First-principles data

| compound | symmetry | functional | result |
|---|---|---|---|
| FrNiP₃O₉ | R32, no. 155 | r2SCAN+U shifted to the HSE06 gap | E_onset (direct absorption, α = 1/μm) 6.23 eV; theoretical onset–gap separation (E_onset − E_gap) 0.02 eV; E_onset (direct absorption, α = 10/μm) 7.28 eV; α at 589 nm (direct transitions only) 0.00 per μm; ideal solar cell efficiency η (thickness L = 0.5 μm, direct absorption) 0.0 % |
| Zr₂Pt₂AlSb | I4̄2d, no. 122 | DFT (r2SCAN) | cell volume per atom 20.8 Å^3/atom |